[HSE06 ΔSCF on r2SCAN+rVV10 geometries] hydroxylated bixbyite In2O3(111), with 3.4 bridging OH per nm², surface O atom (bonded to H and 3 In; donating an H bond to F; 0.9 Å below the adsorbate-free surface's top heavy atom) beside reacted HF (split into F (on In) and H (on O)), coverage 0.56 per nm² (remark: its lab check passed, but had no case like this; other products may be lower): binding energy Eb of the oxygen 1s level with respect to the vacuum level of the surface without adsorbates (calibrated to one measured line) = 536.12 eV, O 1s binding energy shift relative to the substrate peak = 2.30 eV
[HSE06 ΔSCF on r2SCAN+rVV10 geometries] a-InGaZnO₄ (6.9 OH/nm²), surface O atom (bonded to H and Ga, and to Zr of the adsorbate; donating an H bond to O; 1.4 Å below the adsorbate-free surface's top heavy atom) beside the adsorbed product of the step O-Zr(NMe2)3* + H2O → O-Zr(NMe2)2(OH)* + HNMe2 (earlier: Zr(NMe2)4 binds at O-H and loses NMe2 as HNMe2), surface coverage 0.86 nm⁻² (remark: its lab check passed, but had no case like this; one small patch, and a learned potential made the glass; the surface is metastable, as it has a lower form; the product may have lower forms): binding energy Eb of the oxygen 1s level with respect to the vacuum level of the surface without adsorbates (calibrated to one measured line) = 535.97 eV, O 1s binding energy shift relative to the substrate peak = 1.43 eV
[HSE06 ΔSCF on r2SCAN+rVV10 geometries] a-Al₂O₃ (7.2 OH/nm²), surface O atom (bonded to H and 2 Al; donating an H bond to O; 2.5 Å below the adsorbate-free surface's top heavy atom) beside intact adsorbed W(CO)6, surface coverage 0.90 nm⁻² (remark: its lab check passed, but had no case like this; one small patch, and a learned potential made the glass; the surface is metastable, as it has a lower form; a bond of the surface opens): binding energy Eb of the oxygen 1s level with respect to the vacuum level of the surface without adsorbates (calibrated to one measured line) = 537.71 eV, O 1s binding energy shift relative to the substrate peak = 1.72 eV
[r2SCAN ΔSCF on r2SCAN+rVV10 geometries] (0001) surface of 4H-SiC with every top-layer Si atom terminated by a single OH, O atom (bonded to C and Al; accepting 2 H bonds from O) of intact adsorbed AlMe2(OiPr), surface coverage 1.02 nm⁻² (remark: its lab check passed, but had no case like this; an idealized termination): binding energy Eb of the oxygen 1s level with respect to the vacuum level of the surface without adsorbates (calibrated to one measured line) = 536.15 eV
[r2SCAN ΔSCF on r2SCAN+rVV10 geometries] fluorinated bixbyite Y2O3(111), with 3.1 bridging F per nm², O atom (in CHO2; bonded to C, and to 2 Y of the surface) of reacted HCOOH (split into CHO2 (on Y) and H (on O)), coverage 0.52 per nm² (remark: its lab check passed, but had no case like this; other products may be lower): binding energy Eb of the oxygen 1s level with respect to the vacuum level of the surface without adsorbates (calibrated to one measured line) = 536.91 eV, O 1s binding energy shift relative to the substrate peak = 2.94 eV, O 1s BE shift from the substrate line (initial-state part only) = 1.71 eV, final-state contribution to the O 1s core-level shift relative to the substrate peak = 1.23 eV
[PBEsol ΔSCF on r2SCAN+rVV10 geometries] fluorinated rutile SnO2(110), with 4.7 terminal F and 4.7 bridging F per nm², O atom (in Cl2MoO2; bonded to Mo) of reacted MoO2Cl2 (turned into Cl2FMoO2 (with F from the slab, on F and Sn)), coverage 0.78 per nm² (remark: its lab check passed, but had no case like this; other products may be lower): binding energy Eb of the oxygen 1s level with respect to the vacuum level of the surface without adsorbates (calibrated to one measured line) = 537.89 eV, O 1s binding energy shift relative to the substrate peak = -0.63 eV
[r2SCAN ΔSCF on r2SCAN+rVV10 geometries] α-cristobalite SiO2(101) with 4.9 single silanols per nm², surface O atom (bonded to Si, and to V of the adsorbate; 0.3 Å below the adsorbate-free surface's top heavy atom) beside the adsorbed product of the step O-VCl3* + NH3 → O-VCl2(NH2)* + HCl (earlier: VCl4 binds at O-H and loses Cl as HCl), coverage 0.61 per nm² (remark: its lab check passed, but had no case like this; the product may have lower forms): binding energy Eb of the oxygen 1s level with respect to the vacuum level of the surface without adsorbates (calibrated to one measured line) = 537.34 eV, O 1s binding energy shift relative to the substrate peak = -0.63 eV, O 1s BE shift from the substrate line (initial-state part only) = 0.34 eV, final-state contribution to the O 1s core-level shift relative to the substrate peak = -0.97 eV
[r2SCAN ΔSCF on r2SCAN+rVV10 geometries] wurtzite ZnO(101̄0) face after fluorination to 11.9 F atoms per nm², O atom (bonded to C, and to Zn of the surface; accepting an H bond from O) of intact adsorbed hexafluoroacetylacetone (enol), surface coverage 0.75 nm⁻² (remark: its lab check passed, but had no case like this; the surface is metastable, as it has a lower form; at best metastable, as a reacted form is lower; a bond of the surface opens; less sure, as electrons probably drifted into a level that the hole pulls down): binding energy Eb of the oxygen 1s level with respect to the vacuum level of the surface without adsorbates (calibrated to one measured line) = 539.41 eV, O 1s binding energy shift relative to the substrate peak = 2.24 eV, final-state contribution to the O 1s core-level shift relative to the substrate peak = 1.18 eV
[HSE06 ΔSCF on r2SCAN+rVV10 geometries] Si₀.₅Ge₀.₅(100) with OH and H coadsorbed at the Si and Ge sites, respectively, of every dimer, on alternate sides of the row, surface O atom (bonded to H, and to Al of the adsorbate; accepting an H bond from O; 0.9 Å above the adsorbate-free surface's top heavy atom) beside reacted AlEt3 (split into C4H11AlO (with OH from the slab, with no bond to the surface) and C2H5 (on Si)), surface coverage 0.82 nm⁻² (remark: its lab check passed, but had no case like this; one random arrangement of the alloy; other products may be lower): binding energy Eb of the oxygen 1s level with respect to the vacuum level of the surface without adsorbates (calibrated to one measured line) = 536.34 eV
[r2SCAN ΔSCF] amorphous ZrO2 between Pt(111) electrodes, O atom (bonded to 3 Zr at 2.04 to 2.16 Å; 4.5 Å into the amorphous ZrO2 from the electrode's outer plane) in a stack (remark: atoms' shifts narrowly missed their lab check; one small model of the interface; the oxide's binding energies are probably too high): O 1s BE (vs. EF, calibrated to one measured line) = 529.23 eV
[PBEsol ΔSCF on r2SCAN+rVV10 geometries] hydroxylated anatase TiO₂(001) surface (4.7 terminal OH/nm²), O atom (in C2H3O2; bonded to C; accepting 2 H bonds from O) of the adsorbed product of the step OH* + AcOH → OAc* + H2O, surface coverage 0.78 nm⁻² (remark: the real surface's full reconstruction is left out; the product may have lower forms): binding energy Eb of the oxygen 1s level with respect to the vacuum level of the surface without adsorbates (calibrated to one measured line) = 537.38 eV, O 1s binding energy shift relative to the substrate peak = 1.69 eV
[PBEsol ΔSCF on r2SCAN+rVV10 geometries] hydroxylated monoclinic HfO2(-111), with 2.3 terminal OH and 2.3 bridging OH per nm², surface O atom (bonded to H and Hf, and to Al of the adsorbate; 0.3 Å above the adsorbate-free surface's top heavy atom) beside intact adsorbed AlMeCl2, coverage 0.76 per nm² (remark: its lab check passed, but had no case like this; a bond of the surface opens): binding energy Eb of the oxygen 1s level with respect to the vacuum level of the surface without adsorbates (calibrated to one measured line) = 536.95 eV, O 1s binding energy shift relative to the substrate peak = 1.60 eV
[LAK ΔSCF on r2SCAN geometries] TiN(001)/a-ZrO₂/TiN(001) MIM structure with 5.2 added oxygen atoms per nm², added O atom (bonded to 6 Ti at 2.19 to 2.21 Å; 4.3 Å into the electrode from the electrode's outer plane) at O on N's site (4.3 Å into the electrode from the electrode's outer plane) in a stack (remark: atoms' shifts narrowly missed their lab check; one small model of the interface): O 1s BE (vs. EF, calibrated to one measured line) = 531.59 eV
[r2SCAN ΔSCF] amorphous Al₂O₃ sandwiched between Mo(110) electrodes with 6.2 additional O atoms/nm², O atom (bonded to 4 Al at 1.84 to 2.08 Å; 2.5 Å from the defect's centre; 4.4 Å into the amorphous Al2O3 from the electrode's outer plane) at an O vacancy (3.7 Å into the amorphous Al2O3 from the electrode's outer plane) in a stack (remark: atoms' shifts narrowly missed their lab check; one small model of the interface; the stack has a lower, rebuilt form; the oxide's binding energies are probably too high): O 1s BE (vs. EF, calibrated to one measured line) = 533.18 eV
[HSE06 ΔSCF on r2SCAN+rVV10 geometries] p(2×2) asymmetric-dimer reconstruction of clean Si(100), O atom (in ClMoO2; bonded to Mo, and to Si of the surface; one of 2 alike) of reacted MoO2Cl2 (split into ClMoO2 (on Si) and Cl (on Si)), surface coverage 0.85 nm⁻² (remark: its lab check passed, but had no case like this; other products may be lower): binding energy Eb of the oxygen 1s level with respect to the vacuum level of the surface without adsorbates (calibrated to one measured line) = 535.61 eV
[r2SCAN ΔSCF on r2SCAN+rVV10 geometries] (010)-oriented β-Ga₂O₃ with a hydroxylated surface (terminal OH: 5.8 × 10¹⁴ cm⁻², bridging OH: 5.8 × 10¹⁴ cm⁻²), O atom (in HO2; bonded to H and O) of the adsorbed product of the step OH* + H2O2 → OOH* + H2O, surface coverage 0.73 nm⁻² (remark: its lab check passed, but had no case like this; the product may have lower forms; less sure, as electrons probably drifted into a level that the hole pulls down): binding energy Eb of the oxygen 1s level with respect to the vacuum level of the surface without adsorbates (calibrated to one measured line) = 538.75 eV, O 1s binding energy shift relative to the substrate peak = 3.01 eV, final-state contribution to the O 1s core-level shift relative to the substrate peak = 1.18 eV